{"compound": "trigonal KP2TeO8", "space_group": "P-3, No. 147", "method": "DFT-r2SCAN", "electron occupation of the 3p subshell per potassium atom": 6.0, "centroid of the occupied K 3p PDOS (E_VBM = 0) [eV]": -11.99, "electron occupation of the 3p subshell per phosphorus atom": 1.1, "centroid of the occupied P 3p PDOS (E_VBM = 0) [eV]": -6.18, "electron occupation of the 5s subshell per tellurium atom": 1.4, "centroid of the occupied Te 5s PDOS (E_VBM = 0) [eV]": -9.70}
{"compound": "hexagonal AlMgLa", "space_group": "P6_3mc, No. 186", "method": "DFT-r2SCAN", "electron occupation of the 5d subshell per lanthanum atom": 2.4, "La 5d-band center vs. EF (occupied states) [eV]": -1.39, "electron occupation of the 4f subshell per lanthanum atom": 0.1, "La 4f-band center vs. EF (occupied states) [eV]": -0.80, "electron occupation of the 3p subshell per aluminum atom": 2.8, "Al 3p-band center vs. EF (occupied states) [eV]": -1.12}
{"compound": "monoclinic Ba4TeSeS2", "space_group": "P2/m, No. 10", "method": "r2SCAN+rVV10", "electron occupation of the 4p subshell per selenium atom": 5.5, "centroid of the occupied Se 4p PDOS (E_VBM = 0) [eV]": -0.89, "electron occupation of the 3p subshell per sulfur atom": 5.5, "centroid of the occupied S 3p PDOS (E_VBM = 0) [eV]": -1.29}
{"compound": "trigonal SnCdGeBr6", "space_group": "P-31c, No. 163", "method": "r2SCAN+rVV10", "electron occupation of the 4d subshell per cadmium atom": 10, "centroid of the occupied Cd 4d PDOS (E_VBM = 0) [eV]": -8.53, "electron occupation of the 5s subshell per tin atom": 1.9, "centroid of the occupied Sn 5s PDOS (E_VBM = 0) [eV]": -5.55, "electron occupation of the 5p subshell per tin atom": 1.4, "electron occupation of the 4s subshell per germanium atom": 2.0}
{"compound": "tetragonal Ga2InTlI8", "space_group": "I-4m2, No. 119", "method": "r2SCAN+rVV10", "electron occupation of the 6s subshell per thallium atom": 2.0, "centroid of the occupied Tl 6s PDOS (E_VBM = 0) [eV]": -4.10, "electron occupation of the 6p subshell per thallium atom": 1.0, "electron occupation of the 5s subshell per indium atom": 1.9, "centroid of the occupied In 5s PDOS (E_VBM = 0) [eV]": -2.45, "electron occupation of the 5p subshell per indium atom": 1.0}
{"compound": "Mg2PtZn", "space_group": "I-4m2", "method": "DFT-r2SCAN", "electron occupation of the 5d subshell per platinum atom": 9.4, "Pt 5d-band center vs. EF (occupied states) [eV]": -3.44, "electron occupation of the 3d subshell per zinc atom": 10, "Zn 3d-band center vs. EF (occupied states) [eV]": -7.63}
{"compound": "HfTi5Mn4", "space_group": "P4/mmm", "method": "DFT-r2SCAN", "electron occupation of the 5d subshell per hafnium atom": 3.3, "Hf 5d-band center vs. EF (occupied states) [eV]": -1.41, "electron occupation of the 3d subshell per titanium atom": 2.9, "Ti 3d-band center vs. EF (occupied states) [eV]": -1.67, "electron occupation of the 3d subshell per manganese atom": 5.9, "Mn 3d-band center vs. EF (occupied states) [eV]": -1.85}
{"compound": "orthorhombic Pd4Sc3Y2Si6", "space_group": "Immm, No. 71", "method": "DFT-r2SCAN", "electron occupation of the 4d subshell per yttrium atom": 2.3, "Y 4d-band center vs. EF (occupied states) [eV]": -2.93, "electron occupation of the 3d subshell per scandium atom": 1.8, "Sc 3d-band center vs. EF (occupied states) [eV]": -2.02, "electron occupation of the 4d subshell per palladium atom": 9.2, "Pd 4d-band center vs. EF (occupied states) [eV]": -3.83}
{"compound": "monoclinic Ni3Ta4Te16", "space_group": "C2/m, No. 12", "method": "r2SCAN+rVV10", "electron occupation of the 3d subshell per nickel atom": 8.9, "Ni 3d-band center vs. EF (occupied states) [eV]": -2.09, "electron occupation of the 5d subshell per tantalum atom": 4.1, "Ta 5d-band center vs. EF (occupied states) [eV]": -2.86, "electron occupation of the 5s subshell per tellurium atom": 1.9, "Te 5s-band center vs. EF (occupied states) [eV]": -11.44}
{"compound": "K2NaAlH6", "space_group": "Fm-3m", "method": "DFT-r2SCAN", "electron occupation of the 3p subshell per potassium atom": 6.0, "centroid of the occupied K 3p PDOS (E_VBM = 0) [eV]": -13.10, "electron occupation of the 3p subshell per aluminum atom": 2.2, "centroid of the occupied Al 3p PDOS (E_VBM = 0) [eV]": -2.62, "electron occupation of the 1s subshell per hydrogen atom": 1.4, "centroid of the occupied H 1s PDOS (E_VBM = 0) [eV]": -1.94}
{"compound": "orthorhombic Cr3La2O12", "space_group": "Fddd, No. 70", "method": "DFT-r2SCAN", "electron occupation of the 5d subshell per lanthanum atom": 1.0, "centroid of the occupied La 5d PDOS (E_VBM = 0) [eV]": -2.71, "electron occupation of the 4f subshell per lanthanum atom": 0.2, "centroid of the occupied La 4f PDOS (E_VBM = 0) [eV]": -1.68, "electron occupation of the 3d subshell per chromium atom": 3.9, "centroid of the occupied Cr 3d PDOS (E_VBM = 0) [eV]": -3.56}
{"compound": "TlTiO(PO4)", "space_group": "Pna21", "method": "DFT-r2SCAN", "electron occupation of the 6s subshell per thallium atom": 1.9, "centroid of the occupied Tl 6s PDOS (E_VBM = 0) [eV]": -2.23, "electron occupation of the 6p subshell per thallium atom": 0.5, "centroid of the occupied Tl 6p PDOS (E_VBM = 0) [eV]": -3.19, "electron occupation of the 3d subshell per titanium atom": 1.9, "centroid of the occupied Ti 3d PDOS (E_VBM = 0) [eV]": -3.46}